Calculated properties

| crystal | symmetry | system | method | remark | result |
|---|---|---|---|---|---|
| excess hydrogen atom in a-Ta2N | - | averaged over cells | r2SCAN on a learned potential's geometries | a learned potential made the glass | mean hop length along the easiest endless path 1.4 Å |
| amorphous InGaZnO4 of low density (4.75 g/cm³) | - | O atom (bonded to 2 In and 1 Ga; 3.21 Å from the defect) at an O vacancy (charge +2; the missing O was bonded to 2 In and 1 Ga; nearest metals Ga at 2.0 Å, In at 2.4 Å, Zn at 2.8 Å, Ga at 2.8 Å and In at 2.8 Å) | LAK on r2SCAN geometries | such values missed their lab check; a learned potential made the glass; includes a lasting rearrangement of the glass | ¹⁷O QCC (C_Q) 5.15 MHz |
| isolated S⁰–Se⁰ atom pair | - | energies in the center-of-mass system, collision at zero impact parameter, lowest state found | scalar-relativistic CCSD(T) | not checked against measurements | distance of closest approach at 1 eV 1.616 Å; distance of closest approach at 3 eV 1.559 Å; distance of closest approach at 10 eV 1.434 Å; distance of closest approach at 30 eV 1.253 Å; distance of closest approach at 100 eV 0.991 Å; distance of closest approach at 300 eV 0.734 Å |
| one Pd atom on free-standing monolayer 1H-TaS2 with O in place of one S of the upper face | - | where it lands from above, in a periodic sheet of 48 atoms | rev-vdW-DF2 | - | work function of the face carrying the atom 5.67 eV |
| Rh5Si3 | Pbam | r²SCAN geometry, c < a < b setting | HSE06 hybrid DFT | - | specific Sharvin conductance, (001) plane 0.392 ×10¹⁵ S/m²; specific Sharvin conductance, (100) plane 0.467 ×10¹⁵ S/m²; specific Sharvin conductance, (010) plane 0.322 ×10¹⁵ S/m²; specific Sharvin conductance, (110) plane 0.429 ×10¹⁵ S/m²; specific Sharvin conductance, (101) plane 0.416 ×10¹⁵ S/m²; specific Sharvin conductance, (011) plane 0.389 ×10¹⁵ S/m² |
| copper dialuminide | I4/mcm | freestanding 0.99-nm-thick (110)-oriented thin film, 9 atomic planes, both surfaces truncated at the Al plane 1.35 Å above the next Al plane, ordered array of 4.9 O adatoms per nm² on the upper surface, current in the [1-1-1] direction at 300 K | RPBE on rescaled r2SCAN geometries | not checked against measurements | Sharvin conductance per unit width with EF shifted by -0.2 eV 7.31 G₀/nm; Sharvin conductance per unit width with EF shifted by -0.1 eV 7.43 G₀/nm; Sharvin conductance per unit width with EF shifted by +0.1 eV 7.31 G₀/nm; Sharvin conductance per unit width with EF shifted by +0.2 eV 6.77 G₀/nm |
| dissociation of adsorbed CH3OH into adsorbed CH2OH and H on Ni/Si-terminated NiSi(010) (b < a < c setting) | - | - | r2SCAN+rVV10//rev-vdW-DF2 | the same calculation in rev-vdW-DF2 missed its lab check | ETS − EIS, with the adsorbed reactant as initial state 1.33 eV; ETS − E(gas-phase reactant) 0.27 eV |
| aqueous conversion of [VO(H3SiO4)(OH)(H2O)3]⁺ (distorted octahedral, singlet, ligand bound by 1 O, protonated at O ×3) to [VO(H3SiO4)(OH)(H2O)2]⁺ (square pyramidal, singlet, ligand bound by 1 O, protonated at O ×3) | - | balanced by liquid water; ligand, in any protonation state: silicate | LC-ωPBE-D3(BJ)/SMD//B3LYP-D4 with no outer waters | not checked against measurements | change in standard Gibbs free energy at 25 °C 7.8 kJ/mol |
| the fcc Ag(111) / fcc Ir(111) junction | - | listed from the bottom up, matched at 12:13 surface cells, strained by up to 1.3%, each crystal's close-packed rows turned from the last one's by 16° | r2SCAN meta-GGA | this method missed its lab check; an idealized interface | work of adhesion between the lower Ag and the upper Ir 2.44 J/m² |
| a-SiO2 (normal density, bond-switching model) | - | reaction Si-O + H2O → Si-OH + H-O of one molecule with one Si-O bond, one site picked for a low-lying product, d(Si–O) = 1.64 Å, ∠Si–O–Si = 143°, attacked Si bound to 4 O, leaving O to 2 Si | r2SCAN+rVV10 | this method missed its lab check on reaction energies; the glass is a bond-switching model | change in Gibbs free energy on reaction at 1 bar per gaseous species and 25 °C -0.41 eV; change in Gibbs free energy on reaction at 1 bar per gaseous species and 400 °C 0.19 eV; change in Gibbs free energy on reaction at 1 bar per gaseous species and 900 °C 0.95 eV |
| an isolated pair of neutral V and Se atoms | - | lowest electronic state found, spin-unrestricted | scalar-relativistic r2SCAN | - | spin-squared expectation value ⟨S²⟩ at 0.6 Å 0.75; spin-squared expectation value ⟨S²⟩ at 0.7 Å 0.75; spin-squared expectation value ⟨S²⟩ at 0.8 Å 0.75; spin-squared expectation value ⟨S²⟩ at 0.9 Å 0.75; spin-squared expectation value ⟨S²⟩ at 1 Å 3.76; spin-squared expectation value ⟨S²⟩ at 1.1 Å 8.76 |
| a-In–Ga–Zn–O with cation ratio In:Ga:Zn = 2:1:1 | - | O atom (of a hydroxyl; neighbours Zn at 2.04 Å (which has 4 O), In at 2.14 Å (6 O), Ga at 2.18 Å (5 O); H at 1.022 Å; 1.02 Å from the defect) at interstitial H (charge +1; as a hydroxyl; nearest metals Zn at 2.4 Å, Ga at 2.5 Å, In at 2.6 Å, In at 2.7 Å and In at 2.7 Å) | LAK ΔSCF on r2SCAN geometries | a learned potential made the glass; without the cell's charged background, about 0.2 eV higher per unit of positive charge | oxygen 1s core-level binding energy minus its mean value in the film without defects 1.47 eV |
| HfZrO4 | Pc | Sr on Hf's site, an ordered alloy, in its lowest form at each charge | DD-r2SCAN | not checked against measurements | relaxation volume in charge state 0 14.5 Å^3; dE_f/dε for biaxial strain in the (001) plane, tension positive, q = 0 -201 meV/%; strain coefficient of the formation energy for uniaxial stress along [100], tension positive, charge state q = 0 -86 meV/% |
| iridium | - | substitutional P atom (PIr) | RPBE | the same calculation in PBEsol missed its lab check | relaxation volume 0.1 Å^3; dE_f/dε for biaxial strain in the (111) plane, tension positive -3 meV/%; rate of change of the formation energy with uniaxial-stress tensile strain along [100], lowest value over orientations -24 meV/%; strain derivative of the defect formation energy for uniaxial stress along [100] (tensile strain positive), maximum over defect orientations 11 meV/% |
| Mo(NH3)(PF3)5 on Mo/N-terminated β-Mo2N(001) | - | - | RPBE//rev-vdW-DF2 | the same calculation in rev-vdW-DF2 missed its lab check | formation energy relative to Mo(s), HF(g), PH3(g), NH3(g) and H2(g) -6.41 eV |
| surface reaction CH2CHCHCH2(ads) + O(ads) → CH2CHCHCH(ads) + OH(ads) on Ru(10-11) | - | - | harmonic transition-state theory on rev-vdW-DF2 | this method missed its lab check on barriers | log10 of the forward reaction rate per site in s⁻¹ at unit coverages and 200 °C 0.2; log10 of the forward reaction rate per site in s⁻¹ at unit coverages and 300 °C 2.5; log10 of the forward reaction rate per site in s⁻¹ at unit coverages and 400 °C 4.2; log10 kb (s⁻¹ per site, unit coverages) at 300 °C 4.4 |